DFT results

According to r2SCAN+rVV10, trigonal Ge1 Sb4 Se7 [P-3m1] (at 4 gigapascals) has a lattice constant a of 3.949 Å, a lattice constant c of 21.57 Å, a density of 6.341 g/cm³, a mean distance to the nearest neighbour of 2.775 Å, a shortest distance from Sb to its first shell of neighbours of 2.759 Å and a longest distance from Sb to its first shell of neighbours of 2.945 Å.
At the HSE06 level, tetragonal NaNbWO6 (sodium niobium tungsten oxide) [P-421m] ((001) plane strained biaxially by +0.5%) shows a lattice constant a of 4.762 Å, a lattice constant c of 9.928 Å, a density of 5.839 g/cm³, a mean distance to the nearest neighbour of 1.907 Å, a shortest distance from Nb to its first shell of neighbours of 1.887 Å and a longest distance from Nb to its first shell of neighbours of 2.058 Å.